Calculated properties

1. MgCdZn$_4$Se$_6$ (P3m1), uniaxially strained by -2.25% along [1-100]: GLLB-SC m$_e$* 0.13 mₑ
2. In2ScAlO6 (C2/m): PBEsol m$_e$* 0.30 mₑ
3. Pb$_2$Ti$_4$O$_9$F$_2$ (C2/m), (010) plane strained biaxially by +2%, remaining dimensions unchanged: GLLB-SC m$_e$* 1.90 mₑ
4. HIrS$_2$ (Pmn2$_1$): r2SCAN+rVV10 (remark: doubtful) m$_e$* 0.24 mₑ
5. WMoSeTe$_3$ (P-6m2): revTPSS m$_e$* 0.43 mₑ
6. PbB$_2$Se$_4$ (I422): PBEsol m$_e$* 0.29 mₑ
7. Na2PtS2 (Immm), +0.8% uniaxial strain along [010]: optPBE-vdW (remark: doubtful) m$_e$* 0.42 mₑ
8. alpha-GeSe: LDA (remark: doubtful) m$_e$* 0.24 mₑ
9. C12H8O4S4 (C2221), -2.4% biaxial strain in the (001) plane: r2SCAN+D3(BJ) m$_e$* 1.59 mₑ
10. Mg$_2$Zn$_4$Se$_5$Te (Cm), under biaxial strain of +1% in the (100) plane: r2SCAN m$_e$* 0.15 mₑ
11. y-Y$_2$Si$_2$O$_7$, under biaxial strain of -1% in the (001) plane: PBEsol m$_e$* 0.47 mₑ
12. Pb$_2$Y$_2$ZnW$_2$O$_{12}$ (R-3), (0001) plane strained biaxially by +1%, remaining dimensions unchanged: r2SCAN m$_e$* 1.95 mₑ
13. Sc$_5$GaN$_6$ (C2/m), under biaxial strain of +1% in the (001) plane: SCAN (remark: doubtful) m$_e$* 0.33 mₑ
14. Zr$_4$Pt$_4$SnGeSi$_2$ (Pm), uniaxial ε_[001] = +2.4%, ε$_⊥$ = 0: r2SCAN (remark: doubtful) m$_e$* 1.09 mₑ
15. Ag$_2$YGaGeO$_6$ (C2): HSE06 m$_e$* 0.46 mₑ
16. Cu$_2$ZnSiS$_4$ (Pmn2$_1$), uniaxially strained by +4.5% along [010]: PBEsol m$_e$* 0.20 mₑ